equiatomic iron-cobalt (CoFe) (Pm-3m), under [111] uniaxial tensile stress; r²SCAN (remark: not checked against measurements; in PBEsol an instability sets in before the peak); engineering tensile strain at peak stress: 27.5 %
titanium trialuminide (TiAl3) (I4/mmm), D022 structure, [100] tensile loading, all other stress components relaxed to zero; GGA-PBEsol (remark: not checked against measurements); engineering tensile strain at peak stress: 12.5 %